r²SCAN+U predicts that triclinic CuSn(SO4)2 [P-1] has an average Cu Bader charge of 1.40 e, an average Sn Bader charge of 1.60 e, an average S Bader charge of 4.06 e and an average O Bader charge of -1.39 e. r²SCAN predicts that rhombohedral TiVC2 [R-3m] has an average Ti Bader charge of 1.76 e, an average V Bader charge of 1.63 e and an average C Bader charge of -1.70 e. r²SCAN predicts that orthorhombic La2AgAu3 [Imm2] has an average La Bader charge of 1.66 e, an average Ag Bader charge of -0.49 e and an average Au Bader charge of -0.94 e. r²SCAN gives tetragonal NbFe2Ir [P4/mmm] an average Nb Bader charge of 1.19 e, an average Fe Bader charge of 0.10 e and an average Ir Bader charge of -1.39 e. r²SCAN predicts that cubic YTi2Al20 [Fd-3m] has an average Y Bader charge of 1.52 e, an average Ti Bader charge of 0.71 e and an average Al Bader charge of -0.15 e. r²SCAN gives rhombohedral Sc4Ni2CuZn [R-3m] an average Sc Bader charge of 1.48 e, an average Ni Bader charge of -1.65 e, an average Cu Bader charge of -1.41 e and an average Zn Bader charge of -1.21 e. r²SCAN+rVV10 predicts that rhombohedral C18H6Mg3O12 [R-3] has an average Mg Bader charge of 1.79 e, an average H Bader charge of 0.11 e, an average C Bader charge of 0.57 e and an average O Bader charge of -1.36 e. r²SCAN+rVV10 gives trigonal BaHgNpBr6 [P312] an average Ba Bader charge of 1.58 e, an average Hg Bader charge of 0.06 e, an average Np Bader charge of 2.13 e and an average Br Bader charge of -0.63 e.